Calculated properties

Ce3Pb2Sn5 in Cmmm
functional: r2SCAN
(ρλ)_max (worst transport axis): 29.8 ×10⁻¹⁶ Ω m²
current spin polarisation P: -9 %

Au3Ni in P4/mmm, tetragonal
functional: r2SCAN
(ρλ)_max (worst transport axis): 41.1 ×10⁻¹⁶ Ω m²

CrMoVW2 in P21/m, monoclinic
functional: r2SCAN
(ρλ)_max (worst transport axis): 10.4 ×10⁻¹⁶ Ω m²

HfMn9Mo2 in Cm, monoclinic
functional: r2SCAN
(ρλ)_max (worst transport axis): 40.8 ×10⁻¹⁶ Ω m²
current spin polarisation P: -13 %

Al2La2Se in R-3m, rhombohedral
functional: r²SCAN+rVV10
(ρλ)_max (worst transport axis): 31.0 ×10⁻¹⁶ Ω m²

Sr2Ca3Zn4 in P21/c
functional: r2SCAN
(ρλ)_max (worst transport axis): 27.9 ×10⁻¹⁶ Ω m²

AuIn2Li8 in R-3m, rhombohedral
functional: r2SCAN
(ρλ)_max (worst transport axis): 24.0 ×10⁻¹⁶ Ω m²

AgLa3Ru2 in P4/mmm, tetragonal
functional: r2SCAN
(ρλ)_max (worst transport axis): 28.0 ×10⁻¹⁶ Ω m²

Mg6Pd2Au in P-3m1
functional: r2SCAN
(ρλ)_max (worst transport axis): 13.1 ×10⁻¹⁶ Ω m²

NiPaS5U2 in Cmc21, orthorhombic
functional: r2SCAN
(ρλ)_max (worst transport axis): 445 ×10⁻¹⁶ Ω m²
current spin polarisation P: -49 %

As3Ca2GeRh4 in P-4m2, tetragonal
functional: r2SCAN
(ρλ)_max (worst transport axis): 62.0 ×10⁻¹⁶ Ω m²

Au4MnPd15 in P4/mmm, tetragonal
functional: r2SCAN
(ρλ)_max (worst transport axis): 10.7 ×10⁻¹⁶ Ω m²
current spin polarisation P: 28 %